First-principles data

Within r2SCAN, a neutral Sn-on-Mg antisite in Mg₂YSnN [P4/mmm] (supercell of 30 atoms) is found to have a mean outward shift of the defect site's first shell of neighbours of 0.197 Å and a largest shift of a host atom of 0.197 Å.
A neutral Ti vacancy in Ta₃WTi₂C₆ [P-1] (supercell of 24 atoms) was studied in r2SCAN, where its mean outward shift of the defect site's first shell of neighbours equals 0.048 Å and its largest shift of a host atom equals 0.105 Å.
A neutral Co-on-Si antisite in MnCoSi2 [P4/mmm] (32-atom cell) was studied in r2SCAN, where its mean outward shift of the defect site's first shell of neighbours equals 0.040 Å and its largest shift of a host atom equals 0.051 Å.
Within r2SCAN, a neutral La vacancy (next to 4 Ga and 4 Zn) in La₃Zn₂Ga [Cmmm] (supercell of 24 atoms) is found to have a mean outward shift of the defect site's first shell of neighbours of 0.659 Å and a largest shift of a host atom of 1.099 Å.